{"formula": "Hf1 N2 Nb1", "sg": "No. 187", "xc": "DFT-PBE", "density of states within about 0.2 eV of the Fermi energy [states/eV per atom]": 0.339, "mean Fermi speed [10⁵ m/s]": 4.647}